DFT results

At the PBEsol level, ZrTi$_{2}$V$_{6}$ [C2/m, #12] shows a Debye characteristic temperature from elastic data of 297.6 K.

According to HSE06, Ni3ZnO7 [R-3] (-1% biaxial strain in the (0001) plane) has a lattice strain perpendicular to the (0001) planes of 1.004 %.